Calculated properties

With optB88-vdW//rev-vdW-DF2, we obtain for the splitting of surface-bound HCOOH into surface-bound CHOH and O on the molybdenum (321) surface already carrying 2.4 cyclopentadienyl ligands per square nanometer (surface cell area 1.67 nm²) (remark: the same calculation in rev-vdW-DF2 missed its lab check on clean surfaces' barriers; the layer has a lower arrangement that the search missed) an activation barrier from the adsorbed reactant of 0.20 eV and a reverse activation barrier from the separately adsorbed products of 1.31 eV.
With r2SCAN+rVV10//rev-vdW-DF2, we obtain for the reaction MoCl5* → MoCl4* + Cl* on Si-terminated Mo3Si(110) precovered with 14.8 H per nm² (1.35 nm² cell) (remark: the same calculation in rev-vdW-DF2 missed its lab check on clean surfaces' barriers; the layer rearranges into a higher form than its reference, and a lower one may exist; a lower path, on which other bonds change too, may exist) an activation barrier from the adsorbed reactant of 0.24 eV and an energy of the transition state less that on the clean surface, both relative to the gas of 0.19 eV.
With RPBE//rev-vdW-DF2, we obtain for Ir(CH2CHCH)(CO)3* → Ir(CO)3* + CH2CHCH* on Ir(211) an activation barrier from the adsorbed reactant of 0.22 eV.
Calculations on the reaction Al(Me-amd)Cl2* → Al(Me-amd)Cl* + Cl* on Al/Ru-terminated RuAl(110) (Me-amd: N,N'-dimethylacetamidinate) with optB88-vdW//rev-vdW-DF2 (remark: the same calculation in rev-vdW-DF2 missed its lab check) yield an activation barrier from the adsorbed reactant of 0.09 eV and an energy of the transition state relative to the gas-phase reactant of -2.06 eV.
With optB88-vdW//rev-vdW-DF2, we obtain for the reaction cyclo[C(CH2O)CHCHCHCH]* → cyclo[C(CHO)CHCHCHCH]* + H* on Rh(100) (remark: the same calculation in rev-vdW-DF2 missed its lab check) an activation barrier from the adsorbed reactant of 0.80 eV.
Calculations on the reaction Hf(CH3O)(MeCp)(CH3)* → Hf(MeCp)(CH3)* + CH3O* on Si-terminated HfSi(210) (axes b < c < a) with rev-vdW-DF2 (remark: this method missed its lab check) yield an activation barrier from the adsorbed reactant of 1.28 eV.
With rev-vdW-DF2, we obtain for the reaction Ru(CO)5* → Ru(CO)4* + CO* on Ru(0001) precovered with 10.1 O per nm² (1.59 nm² cell) (remark: this method missed its lab check on clean surfaces' barriers; an adsorbed state may be short-lived; the top lies below the separated reactants or products) an activation barrier from the adsorbed reactant of -0.01 eV.
With RPBE//rev-vdW-DF2, we obtain for the reaction Al(hfac)(CH3)* → Al(hfac)* + CH3* on Al/Cu-terminated θ-CuAl2(101) (hfac: hexafluoroacetylacetonate) an activation barrier from the adsorbed reactant of 0.83 eV.
Calculations on the surface reaction SiH3N(CH3)2* → SiH2N(CH3)2* + H* over Si-terminated CoSi2(111) with a preadsorbed cyclopentadienyl density of 4.0 per nm² (surface cell area 1.49 nm²) with RPBE//rev-vdW-DF2 (remark: an adsorbed state may be short-lived; the layer has a lower arrangement that the search missed; the saddle has no imaginary mode on a rigid slab; the layer rearranges into a higher form than its reference, and a lower one may exist; the reactant is unbound in this method, so this means little) yield an activation barrier from the adsorbed reactant of 1.97 eV.
Calculations on the reaction ZrCp2* → Zr(cyclo[CCHCHCHCH])(Cp)* + H* on Al-terminated D023-ZrAl3(110) with RPBE//rev-vdW-DF2 yield an activation barrier from the adsorbed reactant of 0.98 eV.
Calculations on the elementary step AlCl3(ads) → AlCl2(ads) + Cl(ads) on NiAl(110) terminated by both Al and Ni, at a 1-dimethylamino-2-propoxide precoverage of 2.4 nm⁻² (1.64 nm² cell, dmap: 1-dimethylamino-2-propoxide) with RPBE//rev-vdW-DF2 (remark: the layer has a lower arrangement that the search missed; the saddle has no imaginary mode on a rigid slab; the layer rearranges into a higher form than its reference, and a lower one may exist) yield an activation barrier from the adsorbed reactant of 0.09 eV.
Calculations on the elementary step *C2H2 → *CHC + *H on the Si/Ti-terminated (131) facet of TiSi2 (C54 structure, a < b < c) with optB88-vdW//rev-vdW-DF2 (remark: the same calculation in rev-vdW-DF2 missed its lab check) yield an activation barrier from the adsorbed reactant of 1.41 eV and an energy of the transition state relative to the gas-phase reactant of -1.44 eV.